Calculated properties

the aqueous cleavage of the B-O bond of B(OH)2-OPO(OH)2 (a cluster model of borophosphosilicate glass) by HF2⁻, 3 further explicit waters, etchant at 1 mol/L, associative path / PBE0-D3(BJ)/SMD//B3LYP-D4 (remark: this method missed its lab check) / Gibbs energy of the reactant complex relative to the separated reactants (25 °C): -37.5 kJ/mol / Gibbs energy of the first transition state relative to the separated reactants (B-F forms and H transfer, 25 °C): 1.1 kJ/mol / Gibbs energy of the intermediate relative to the separated reactants (adduct, 25 °C): -33.4 kJ/mol / Gibbs energy of the second transition state relative to the separated reactants (B-O breaks, 25 °C): -13.6 kJ/mol / Gibbs energy of the product complex relative to the separated reactants (25 °C): -44.9 kJ/mol
borophosphosilicate glass with three B and two P to 14 Si (modelled as Si28B6P4O75), one CO molecule, at one cell's bottleneck, in a ring of 7 Si, 1 B, 2 P and 10 O atoms, centred 2.2 Å from the nearest atom of the undisturbed glass, closest contact C to O 2.55 Å / r2SCAN on r2SCAN+rVV10 geometries (remark: not checked against measurements; the glass is a bond-switching model) / barrier to permeation (highest point of the easiest path through the glass, relative to the free gas): 1.57 eV / barrier to diffusion (highest point of the easiest path through the glass, relative to the lowest site): 1.61 eV
beta-ZrF4 (-111), reaction Zr(PMe3)* + 4 F* → Zr vacancy + ZrF4(PMe3)(g) at a top Zr atom (originally bonded to 6 F), 1.80 nm² surface cell / ωB97M-V//r2SCAN+rVV10 (remark: not checked against measurements; a state may be metastable) / desorption energy of the etch product: 3.03 eV
Ti(NH2)Cl2* → Ti(NH2)Cl* + Cl* on N/Ti-terminated TiN(100) / r2SCAN+rVV10//rev-vdW-DF2 (remark: the same calculation in rev-vdW-DF2 missed its lab check) / activation barrier from the adsorbed reactant: 0.78 eV